formula	space group	case	functional	remark	result
Nb2N	P-31m	dissolved V, rich limits set by the pure elements or spontaneous vacancies, ignoring other compounds	optB86b-vdW on r2SCAN geometries	the same calculation in r2SCAN missed its lab check	activation energy for Nb-vacancy-mediated diffusion at equilibrium under Nb-rich conditions, referenced to the most stable site 5.90 eV; equilibrium activation energy for diffusion by the Nb vacancy mechanism, relative to its most stable site (N-rich limit) 4.32 eV
NbN	P-6m2	dissolved Ni, rich limits set by the pure elements or spontaneous vacancies, ignoring other compounds	PBEsol on r2SCAN geometries	the same calculation in r2SCAN missed its lab check	activation energy for Nb-vacancy-mediated diffusion at equilibrium under Nb-rich conditions, referenced to the most stable site 5.99 eV; equilibrium activation energy for diffusion by the N vacancy mechanism, relative to its most stable site (Nb-rich limit) 4.81 eV; equilibrium activation energy for diffusion by the Nb vacancy mechanism, relative to its most stable site (N-rich limit) 3.32 eV; activation energy for N-vacancy-mediated diffusion at equilibrium under N-rich conditions, referenced to the most stable site 12.80 eV